Calculated properties

According to MGGAC, NaLiCuPS4 (I-4) ((001)-plane biaxial strain: +1.6%, cell clamped out of plane) has a calculated band gap of 2.45 eV. According to PBEsol, La2YC3O9F3 (Amm2) (remark: doubtful) has a mean electron mass of 9.22 electron masses. According to PBEsol, InBiO4 (Cmcm) has an energy of formation of -0.97 eV per atom. At the LDA level, Na2KAt3 (P-3m1) shows a calculated smallest direct gap of 2.596 eV. At the BLYP level, K2MgH3F (Immm) (at a pressure of 4.5 GPa) shows a calculated smallest direct gap of 4.376 eV. According to HISS, Ru2CoAl3 (Cmmm) has an elastic Debye temperature of 620.1 K. According to HSE06, Sc2NS (P63/mmc) has a calculated band gap of 0.00 eV. At the r2SCAN level, CoNiCuAl3 (P3m1) (-0.8% biaxial strain parallel to (11-20)) shows a lattice constant a of 4.042 Å, a lattice constant c of 4.978 Å, a density of 6.141 g/cm³, a mean distance to the nearest neighbour of 2.439 Å, a shortest distance from Co to its first shell of neighbours of 2.454 Å and a longest distance from Co to its first shell of neighbours of 2.859 Å. At the PBEsol+D3(BJ) level, Li2SrPbBi2 (P-3m1) shows a reflectance at 589 nm of 63.98 %, a refractive index at 589 nm of 3.908, an extinction coefficient at 589 nm of 4.394, a refractive index at 193 nm of 0.929 and an extinction coefficient at 193 nm of 1.953. According to r2SCAN, TlZrS2Cl (P21/m) has an energy of formation of -1.57 eV per atom. According to r2SCAN, ordered Cd0.6Zn0.4S0.2Te0.8 (Imm2) has a calculated band gap of 1.14 eV. At the rVV10 level, NbTi2Se6 (R-3) shows a bulk modulus of 41 GPa.